* a shorted capacitor of wurtzite Al0.67Sc0.33N (0001) on Pt(111) and under Hf-ended HfN(111), 8 cation planes thick, ordered alloy with zigzag chains of the rarer cation, fcc Pt and rock-salt HfN strained to fit the film, abrupt single-domain model, polarized away from the top interface: RPBE on r²SCAN+rVV10 geometries (remark: not checked against measurements) out-of-plane electric field E_z inside the film (negative if antiparallel to P) 7.1 MV/cm
* Ta in Im-3m, #229, freestanding [111]-oriented nanowire, 1.97 nm in diameter,, 48 atoms per repeat: RPBE on rescaled r²SCAN geometries highest atom-resolved magnetic moment 0.00 μ_B
* bare Nb(110) slab, surface Nb atom (bonded to 10 Nb, and to Cl of the adsorbate; level with the adsorbate-free surface's top heavy atom; one of 7 alike) beside the adsorbed product of the step MoCl5 → MoCl4* + Cl*, coverage 0.81 per nm²: r²SCAN+rVV10 (remark: the product may have lower forms) shortest Nb–Nb bond length 2.69 Å, Nb-Nb bond length (max) 3.33 Å, surface–adsorbate Nb–Cl bond length 2.66 Å
* PtAl in P213, free-standing 0.73 nm thick (100) film, 6 atomic layers, both faces Al/Pt-terminated and cut 0.92 Å above the next Al/Pt layer, with 4.2 O atoms/nm² adsorbed in an ordered layer on the top face, 300 K, current along the less conductive in-plane <100> axis: PBEsol + non-self-consistent spin-orbit coupling on rescaled r²SCAN geometries (remark: not checked against measurements) conductance per unit width in the ballistic limit 2.66 G₀/nm, ballistic conductance normalised to cross-sectional area 0.282 ×10¹⁵ S/m², ballistic conductance per area normalized to the bulk value 1.43, relative conductivity σ/σ_bulk (constant-τ approximation, same τ for both) 0.781, G_bal/G_bal,clean along the same crystal direction 0.648
* reaction ScCp2Cl* → ScCp2* + Cl* on Sc/Si-terminated ScSi(010) (axes c < a < b): harmonic transition-state theory on rev-vdW-DF2 (remark: this method missed its lab check on barriers) base-10 logarithm of the forward reaction rate constant in s⁻¹ at 200 °C 9.8, base-10 logarithm of the forward reaction rate constant in s⁻¹ at 300 °C 10.3, base-10 logarithm of the forward reaction rate constant in s⁻¹ at 400 °C 10.6, log10 of the backward rate constant in site⁻¹ s⁻¹ at 300 °C and unit coverages 9.1, log10 of the probability of reaction per surface impingement from the gas at 300 °C 0.0
* face-centered cubic Pt, Ni–vacancy pair, in the lowest form on its migration path: RPBE solute local moment 0.9 μ_B, difference in total spin moment between the defective and perfect supercells, M(defect) − M(perfect) 4.2 μ_B
* B6 Nb5 in Cmmm, #65, with the a axis shorter than b: r²SCAN+SOC + Boltzmann transport (remark: the same calculation in r2SCAN missed its lab check) phonon-limited electrical resistivity along a at 673 K 31.0 μΩ cm, phonon-limited electrical resistivity along b at 673 K 34.8 μΩ cm, ρ_c(673 K), phonon-limited 38.9 μΩ cm, directionally averaged electron-phonon resistivity at 673 K 34.6 μΩ cm
* 3C-SiC in F-43m, #216, Ca-on-C substitution, charge +2, Ca relaxed off the site, no free-carrier scattering: HSE06 (partly with r²SCAN force constants) + T-matrix and Boltzmann transport (remark: the same calculation in r2SCAN missed its lab check on dopants that give free carriers; the defect's scattering is probably a little low; may not be converged in the phonon mesh; from a small supercell, whose images affect the defect strongly) critical defect density n_c for a 10% loss of lattice thermal conductivity (LTC) at 300 K 2e+18 cm^-3, critical defect density n_c for a 50% loss of lattice thermal conductivity (LTC) at 300 K 3.6e+19 cm^-3